We ran DFT-HSE06 on a (10-10) film of Fe3Al (about 9 Å thick ({10-10} on the underlying hexagonal axes), with Ru for the outermost Fe) and found that its calculated band gap is 0.00 eV.
When the point defect Cs_Ba (site 1 of 2) in barium bromide in P31m, no. 157 (site fraction 1/9) is calculated with DFT-PBEsol, the calculated widest gap near the Fermi level is 3.638 eV and the calculated gap between filled and empty levels is 0.000 eV.
When the (10-10) surface of K2HfH6 in P-62m (5.4 Å film) is calculated with DFT-PBEsol, the surface energy is 0.44 J/m².
We ran DFT-r2SCAN on TaS5 in P2_1/m, no. 11 and found that its calculated band gap is 0.00 eV.